formula	symmetry	case	functional	remark	result
Ba8La	I4/mmm	-	DFT (r2SCAN)	-	DOS within ~0.4 eV of E<sub>F</sub> 1.778 states/eV per atom
Mg2NiBr6	C2/m	Cl substituting for Br (next to 2 Mg and 1 Ni), 1 in 18	hybrid DFT (HSE06)	doubtful	computed largest energy gap near the Fermi level 3.523 eV
ScNbO<sub>4</sub> (scandium niobate)	C2/c, #15	-	r2SCAN+D3(BJ)	-	E<sub>form</sub> -3.37 eV per atom
(0 1 0)-oriented WRh<sub>5</sub> surface	Amm2, #38	6.8 Å thin film	DFT-PBEsol	-	E<sub>surf</sub> 3.12 J/m^2
La<sub>2</sub>AuGe	P4/mmm, #123	-	DFT-PBEsol	-	lattice parameter along the a axis 3.643 Å; lattice constant c 7.645 Å
In<sub>4</sub>N<sub>3</sub>As	P3m1, #156	-	hybrid DFT (HSE06)	-	computed electronic band gap 0.00 eV
Ta<sub>2</sub>PtAl<sub>3</sub>	R-3m, #166	neutral Pt-on-Al antisite defect (Pt<sub>Al</sub>), 24-atom supercell, referenced to the pure elements	rev-vdW-DF2	doubtful: it includes the strain energy of another functional's geometry	ΔE<sub>f</sub> -0.11 eV
Pt2PdAl	P4/mbm	-	DFT (r2SCAN)	-	DOS within ~0.4 eV of E<sub>F</sub> 0.588 states/eV per atom
Hg2Zn3S4Se	Cm	-	DFT-PBEsol	-	E<sub>form</sub> -0.54 eV per atom
LaNi6Ge4	P-6m2	As substituting for Ge (9-fold site), 1 in 12	hybrid DFT (HSE06)	-	DOS within ~0.4 eV of E<sub>F</sub> 0.446 states/eV per atom
CdGa2SiAs4	I-42m	-	vdW-DF3-opt2	-	E<sub>form</sub> -0.19 eV per atom
CoPSe (cobalt phosphoselenide)	Pca2<sub>1</sub>, #29	(1 0 0) surface plane, 11.0 Å thin film	TM	-	computed electronic band gap 0.24 eV